When a neutral Zr vacancy (12-fold site) in Zr8N2O (C2/m) (33-atom cell) is calculated with BEEF-vdW, the near-Fermi-level density of states (DOS, window half-width ≈ 0.4 eV) is 0.697 states/eV per atom.

When the (11-20) surface plane of CuAgBa2 (R3m) (t_film = 4.6 Å) is calculated with AM05, the electron work function is 1.8 eV.

When the (110) surface plane of Ru3WTi4 (P4/mmm) (t_film = 4.3 Å) is calculated with r2SCAN+rVV10, the electron work function is 4.2 eV.

When Mg2C (P-3m1) is calculated with DFT (PBEsol), the near-Fermi-level density of states (DOS, window half-width ≈ 0.4 eV) is 0.314 states/eV per atom.